Simulation summary

Within PET-OMat-S (machine-learned potential), Sr2UZnO6 [Fm-3m] (remark: without LO-TO splitting) is found to have a highest phonon wavenumber at q = 0 (without LO–TO splitting) of 760 cm-1.
Within Stillinger-Weber (force field), Zn5S4Te [I-4] is found to have a frequency of the lowest Γ-point optical mode (negative values denote imaginary frequencies) of 112.9 cm-1.